First-principles data

1. Al(N(CH3)2)2 adsorbed on Al/Ru-terminated RuAl(110): rev-vdW-DF2 minimum bond length from adsorbed-species aluminum to surface ruthenium 2.50 angstrom, minimum Al(ads)-Al(surf) bond distance 2.66 angstrom, minimum bond length from adsorbed-species nitrogen to surface ruthenium 2.32 angstrom, longest C-H bond length in the adsorbate 1.18 angstrom, longest Al-N bond length in the adsorbate 1.91 angstrom, longest C-N bond length in the adsorbate 1.47 angstrom
2. the gas-phase dissociation SiF3(hmds) → SiF3 + hmds, hmds: bis(trimethylsilyl)amido: B2GP-PLYP-D3(BJ)//ωB97X-D3(BJ) (remark: not checked against measurements) energy required to break the bond at T = 0 K 5.41 eV
3. Ca-doped GaAs (F-43m, 6.9×10²⁰ cm⁻³, 3.12% of Ga sites substituted), regularly spaced neutral dopants, constrained to the pristine r2SCAN cell, no SO coupling: LAK on r2SCAN geometries (remark: the same calculation in HSE06 missed its lab check) optical band gap widening 0.313 eV
4. zinc-blende GaAs (F-43m), Cr on Ga's site, charge -1, spin 2, about Cs symmetry, nucleus: Cr with 4 As at 2.48 to 2.51 Å, part of the defect and with the most spin: PBEsol on HSE06 geometries Voronoi spin population of the atom 3.704 electrons
5. In-Ga-O in the amorphous phase (In:Ga at. ratio 1:2), O atom (bonded to 2 In and 2 Ga; 2.41 Å from the defect) at an O vacancy (charge +2; the missing O was bonded to 1 In and 2 Ga; nearest metals Ga at 1.8 Å, In at 2.1 Å, Ga at 2.6 Å, Ga at 3.2 Å and In at 3.3 Å): LAK on r2SCAN geometries (remark: such values missed their lab check; a learned potential made the glass; includes a lasting rearrangement of the glass) ¹⁷O quadrupole coupling constant (C_Q) 2.37 MHz
6. BN (F-43m, No. 216), vacancy–hydrogen complex (V_N–H_i), charge +1, spin 1/2, about C3v symmetry, nucleus: B with 3 N at 1.49 to 1.51 Å, 1.98 Å from the atom with the most spin, mean of 3 alike: DD-PBE0 on HSE06 geometries isotropic ¹¹B hyperfine coupling constant 43.9 MHz, axial part b of the boron-11 hyperfine tensor (where A∥ = a + 2b) 12.1 MHz, CQ(¹¹B) 2.86 MHz, Voronoi spin population of the atom 0.155 electrons
7. tetragonal P42/nmc HfO2 co-doped with La on 3.12% of cation sites and H on 1.56% of anion sites, cell and ions relaxed to zero stress, single Hf31LaO63H SQS cell: r2SCAN+rVV10 (remark: the tetragonal cell is distorted, and is tetragonal only on average) density 10.379 g cm⁻³
8. antipolar orthorhombic (Pbca) Hf0.5Zr0.5O2 with Sc on 3.12% of the cation sites and H on 1.56% of the anion sites, stress-free, one quasi-random Zr16Hf15ScO63H cell: PBEsol (remark: not checked against measurements) ΔE vs. Pca2_1 -10.5 meV per formula unit
9. MoP (P-6m2, No. 187), free-standing 2.05 nm diameter [0001] nanowire, wire stoichiometry Mo37P36, 73 atoms in the 1D unit cell, temperature 300 K, axial current flow: RPBE on rescaled r2SCAN geometries (remark: not checked against measurements; functionals differ widely on its moments; its moments gain little, and may vanish with more k-points) Sharvin conductance 17.7 G₀, Sharvin conductance per unit area 0.410 ×10¹⁵ S/m², ballistic conductance per unit area relative to bulk 0.556, σ/σ_bulk (same constant τ) 0.261
10. H-substituted α-Ga2O3 (R-3c) ([H] = 1.3×10²¹ cm⁻³, 2.08% of O sites), regularly spaced neutral dopants, constrained to the pristine r2SCAN cell, no SO coupling: HSE06 on r2SCAN geometries (remark: this method missed its lab check) electron optical mass parallel to c for the rigid-band host at equal carrier concentration 0.439 mₑ, free-carrier optical mass for light polarized perpendicular to c (rigid-band host, equal electron concentration) 0.414 mₑ
11. α-Al2O3 (R-3c, No. 167), fluorine–hydrogen complex (F_O–H_i), overall spin moment 1 μB when the defect charge is -1, 0 μB when it is -2, metastable arrangement when it is -1: DD-r2SCAN (remark: one charge is never the lowest (negative U); it has rearranged away from the named sites; such barriers missed their lab check, and real ones can be far lower) classical e⁻ capture barrier (CCD curve crossing, q_initial = -1) 0.03 eV, Marcus electron-capture barrier, q = -1 0.02 eV
12. O vacancy near the interface of orthorhombic HfO2(100) on amorphous Al2O3, 4.6 Å into the orthorhombic HfO2 from interface 2, at a site bonded to 3 Hf, Fermi level at the VBM of orthorhombic HfO2, against O2 molecules: HSE06 (remark: one site in one model; not checked against measurements) formation energy (q = +2) -1.12 eV, formation energy (q = +1) 2.50 eV, formation energy (q = 0) 6.60 eV, formation energy (q = -1) 12.07 eV, formation energy (q = -2) 17.22 eV
13. monoclinic HfO2 (P2_1/c, No. 14), fluorine–titanium complex (F_O–Ti_Hf), O site with Hf coordination number 3 and average bond distance 2.08 Å, supercell moment 1 μB for charge 0, 2 μB for charge -1: HSE06 mass-weighted displacement ΔQ between charge states 0 and -1 1.47 amu^½ Å, peak atomic displacement for the 0/-1 charge-state pair 0.12 angstrom
14. Sn at the Σ7 (321)[-111] symmetric tilt grain boundary in fcc Ir, one solute atom per 0.83 nm²: PBEsol (remark: the same calculation in r2SCAN missed its lab check) impurity segregation energy from substitutional solution in bulk iridium, energetically most favourable site (negative if bound) -0.87 eV
15. hydrolysis of the Si–N bond in the silicon nitride cluster model Si(NH2)2(OH)-NHSiH3 by water in aqueous solution, associative route in pure H₂O, 4 explicit waters in addition to the reactants: LC-ωPBE-D3(BJ)/SMD//B3LYP-D4 (remark: this method missed its lab check; in ωB97M-V/SMD it lies below a neighboring minimum, so is no barrier from that side) Gibbs free energy of the fourth transition state (H transfer) relative to the separated reactants at 25 °C 21.4 kJ mol⁻¹
16. S diffusion in bulk Mo: r2SCAN (remark: this method missed its lab check) activation energy for diffusion (including any defect formation energy) 2.89 eV
17. amorphous In-Ga-Zn oxide (In:Ga:Zn = 2:3:1), O atom (bonded to 4 In; 3.87 Å from the defect) at an O vacancy (charge 0; the missing O was bonded to 2 In, 1 Ga and 1 Zn; nearest metals Zn at 1.4 Å, In at 1.8 Å, In at 2.3 Å, Ga at 2.7 Å and Ga at 3.8 Å): r2SCAN (remark: not checked against measurements; a learned potential made the glass; with the core hole its sign may differ) initial-state O 1s core-level binding energy shift relative to the O average in the defect-free film -0.05 eV, O 1s binding energy shift in the initial-state approximation, relative to the same atom without the defect -0.27 eV
18. ferroelectric Pca2_1 Hf0.5Zr0.5O2(001) film sandwiched between Ta(110) electrodes under short-circuit conditions, 8 cation planes thick, ordered alloy, bcc Ta strained to fit the film, abrupt single-domain model, polarization counted from cubic fluorite, polarized from bottom to top, with one O moved from the film's outermost layer into the electrode at the bottom interface, one per 79 Å², neutral cell, planes counted from the interface that the polarization points away from: r2SCAN+rVV10 (remark: not checked against measurements) N(EF) in cation plane 7 0.013 per eV per cation, N(EF) in cation plane 8 0.22 per eV per cation
19. first transition state in the aqueous cleavage of the Si-O bond of Si(OSi(OH)3)F2-OSi(OH)3 (a cluster model of SiO2) by HF2⁻, 3 further explicit waters, etchant at 1 mol/L, associative path; at this point: Si-F forms: ωB97M-V/SMD//B3LYP-D4 Si–O(leaving group) Wiberg bond index 0.74, intrinsic atomic orbital partial charge on the central silicon atom 2.04 e, q_IAO(leaving O) -1.02 e, Wiberg index of the developing Si···F bond 0.19
20. 4H-SiC (P63mc), Na on C's site, 4H polytype, hexagonal (h) C site, charge +2, 1 unpaired electron, Na relaxed off the site, like an interstitial beside a vacancy, no free-carrier scattering, 1e20 defects/cm³: PBEsol (partly with r2SCAN force constants) + T-matrix and Boltzmann transport (remark: the same calculation in r2SCAN missed its lab check on dopants that give free carriers; leaves out scattering by the defect's spin or reorientation; from a small supercell, whose images affect the defect strongly; rough, as a distortion around the defect is nearly unstable; sensitive to a small gap between the defect's levels) mean rate of pure mass-difference scattering of phonons by defects at 2 THz 0.013 ns⁻¹, mean rate of pure mass-difference scattering of phonons by defects at 3 THz 0.067 ns⁻¹, mean rate of pure mass-difference scattering of phonons by defects at 4 THz 0.23 ns⁻¹, mean rate of pure mass-difference scattering of phonons by defects at 6 THz 1.5 ns⁻¹, mean rate of pure mass-difference scattering of phonons by defects at 8 THz 9.0 ns⁻¹, mean rate of pure mass-difference scattering of phonons by defects at 12 THz 5.5 ns⁻¹
21. wurtzite-type GaN with strontium substituted on 8.33% and hafnium on 8.33% of the cation sites, cell and ions relaxed to zero stress, single Ga40Sr4Hf4N48 SQS cell: PBEsol (remark: not checked against measurements) ε⊥(0) relative to c at fixed strain 11.39, κ33 (static, fixed strain) 13.38
22. a-SiO2 (4.1 OH/nm²), Cl atom (in Cl2Ge; bonded to Ge; one of 2 alike) of the adsorbed product of the step O-H* + O-GeCl3* → (O)2GeCl2* + HCl (earlier: GeCl4 binds at O-H and loses Cl as HCl), adsorption density 0.69 nm⁻²: HSE06 ΔSCF on r2SCAN+rVV10 geometries (remark: not checked against measurements; one small patch, and a learned potential made the glass; the surface is metastable, as it has a lower form; the product may have lower forms) Cl 2p3/2 core-level shift (CLS) from the line of Cl bound to Ge in gas-phase GeCl4 -0.66 eV
23. bare (010) surface of β-Ga2O3, ligand transfer O* + BF3 → O-BF2* + F*, which hands F to a top Ga atom (originally bonded to 3 O), A = 1.37 nm² per surface cell: rev-vdW-DF2//r2SCAN+rVV10 (remark: not checked against measurements; the surface is metastable, as it has a lower form) E_ads of the reactant prior to reaction (more negative = stronger binding) -2.06 eV, energy of the product relative to the separated reactants -2.45 eV
24. β-phase Si3N4 (0001) surface with areal densities of 6.0 NH2/nm² and 6.0 NH/nm², band of the free N-H stretch of hydrogen-bonded NH2 bonded to Si (one mode per cell) at the reacting site before the step N-HfCl(NH2)2* + NH3 → N-Hf(NH2)3* + HCl (earlier: HfCl4 binds at N-H and loses Cl as HCl, then NH3 replaces the grafted group's Cl with NH2, releasing HCl (twice)), A_cell = 1.5 nm²: r2SCAN+rVV10 (remark: such values missed their lab check in r2SCAN+rVV10) ν̃_harm 3549 cm-1, harmonic wavenumber with deuterium substituted for hydrogen 2601 cm-1